Computed values

With optB88-vdW, we obtain for a lead-for-lithium substitution (Pb_{Li}) (next to 1 As, 3 Li and 2 Sb) in orthorhombic Cs2Li4AsSb in No. 25 (1 in 16) (remark: doubtful: it includes the strain energy of another functional's geometry) a substitution energy E_sub of 1.59 eV.
Calculations on the (11-20) face of rhombohedral BaCu2In in No. 166 (4.5 Å film) with rev-vdW-DF2 yield a D(E) averaged from about 0.2 eV below to about 0.2 eV above EF of 0.909 states/eV per atom.
With PET-OMat-S (machine-learned potential), we obtain for Ti2MoC3 in Pnma a K0 of 272 GPa.
With DFT-PBEsol, we obtain for the (10-11) face of hexagonal YCr6Ge6 in No. 191 (3.9 Å film) a vacuum work function of 4.68 eV.
Calculations on an aluminum-for-copper substitution (Al_{Cu}) in cubic CuBC4N4 in No. 215 (1 in 4) with r2SCAN+D4 yield a net spin magnetisation per cell of 2 μB and a highest spin magnetic moment among all atomic sites of 0.094 μB.
With DFT-r2SCAN, we obtain for the (100) face of tetragonal CaPtCuGa2 in No. 119 (4.1 Å film) a vacuum work function of 3.77 eV.
Calculations on a tellurium-for-phosphorus substitution (Te_{P}) in rhombohedral In3GaPSb3 in No. 160 (1 in 4) with DFT-PBEsol yield a substitution energy E_sub of -0.04 eV.
With DFT-r2SCAN, we obtain for monoclinic PdAu2Sn2Sb2 in No. 12 a unit-cell edge length a of 12.83 Å, a lattice parameter b of 4.297 Å, a lattice parameter c of 7.021 Å, a crystal density of 9.998 g/cm^3, an average nearest-neighbor distance ⟨dNN⟩ of 2.735 Å and a conventional unit cell angle β of 122.6 degrees.